formula  symmetry  method  result
Li2HfV2O5  C2/c, monoclinic  r2SCAN  ΔH_f -2.70 eV atom⁻¹
Tl2Ag2TiS4  I-42m, tetragonal  r2SCAN+rVV10  net spin moment 0.00 μB/atom
CoFeAlO4  Imma  r2SCAN+U  ΔH_f -2.15 eV atom⁻¹
Lu3InSe6  Pm  r2SCAN+rVV10  calculated minimum direct band gap 1.46 eV